Computed values

At the HSE06 hybrid DFT level, a substitutionally disordered alloy of Pr0.75Y0.25VO3 (space group Pnma, #62) (remark: 4f levels left out) shows a theoretical band gap of 2.55 eV.
According to r2SCAN+rVV10, Li2OsBr6 (space group P-31m) has an exfoliation energy of 12.5 meV/Å², an E_exfol/atom of 51 meV per atom, an E_exf (lower-energy stacking) of 13.7 meV/Å² and a depth of the monolayer valence band maximum below the vacuum level of 6.22 eV.
According to r2SCAN meta-GGA, the (11-20) surface of Nd3MnAlS7 (space group P63) (ending in Nd over NdS2) (remark: 4f moments left out) has a sphere-integrated magnetisation of the outermost manganese atoms of 4.18 Bohr magnetons.
At the r2SCAN+rVV10 with HSE06 band edges level, the V_N defect in Cs2Sn(NH2)6 (space group P-3, #147) shows an emission FWHM at 300 K for hole capture in charge state 0 of 0.71 eV.